| compound | system | method | remark | result |
|---|---|---|---|---|
| hydroxylated (101) surface of α-cristobalite SiO2, 4.9 OH nm⁻², all single silanols | reaction O-H* + AlMe2(OiPr) → O-AlMe(OiPr)* + CH4 (first ligand exchange), lateral cell area of 1.63 nm² | transition-state theory on rev-vdW-DF2//r2SCAN+rVV10 | r2SCAN+rVV10 missed its lab check on barriers | log10 of the rate constant of crossing the barrier in s⁻¹ (from the adsorbed state, 100 °C) 7.3; log10 of the rate constant of crossing the barrier in s⁻¹ (from the adsorbed state, 200 °C) 8.7; log10 of the rate constant of crossing the barrier in s⁻¹ (from the adsorbed state, 300 °C) 9.5; log10 of the rate constant of crossing the barrier in s⁻¹ (from the adsorbed state, 400 °C) 10.1 |
| otherwise clean Si(001)-2×1, with its top two layers of Ge | reaction Cl* + H* → HCl(g) (recombinative desorption) at the two atoms of one dimer (Ge-Cl and Ge-H), lateral cell area of 2.36 nm² | transition-state theory on rev-vdW-DF2//r2SCAN+rVV10 | r2SCAN+rVV10 missed its lab check on barriers; the products lie above the transition state | log10 of the rate constant of crossing the barrier in s⁻¹ (400 °C) 3.0; log10 of the rate constant of crossing the barrier in s⁻¹ (600 °C) 5.3; log10 of the rate constant of crossing the barrier in s⁻¹ (800 °C) 6.8; log10 of the rate constant of crossing the barrier in s⁻¹ (1000 °C) 7.8 |
| clean Si(001)-(2×1) under −1.5% biaxial strain | reaction Ge2H6(g) → GeH3* + GeH3* (dissociative adsorption; the two halves go to facing atoms of two dimer rows) at whichever two nearby dimer atoms give the lowest path (bare Si and bare Si), lateral cell area of 2.29 nm² | transition-state theory on rev-vdW-DF2//r2SCAN+rVV10 | r2SCAN+rVV10 missed its lab check on barriers; a state with two lone dangling bonds may have a lower, spin-polarized form | log10 of the rate constant of crossing the barrier in s⁻¹ (from the adsorbed state, 800 °C) 9.8; log10 of the rate constant of crossing the barrier in s⁻¹ (from the adsorbed state, 1000 °C) 10.2 |